Measurements on PbGeO3 (phase not stated) find an optical gap of 3.94 eV (powder, nanostructure, flower-like microstructures of nanorods 100-300 nm wide, optical absorption edge). With r2SCAN+rVV10, we obtain for PbGeO3 (R-3) a calculated band gap of 3.24 eV. With HSE06, we obtain for Pb2ZrTiO6 (R3m) an atomic volume of 13.4 Å³ per atom. Calculations on BiNiHf (F-43m) with LDA yield a magnetization M of 0.00 μB/atom. Calculations on BiLaO2Cl2 (Pmma) with r2SCAN yield a ρ of 6.44 g cm⁻³ and a crystal binding energy relative to isolated atoms of 4.89 eV atom⁻¹.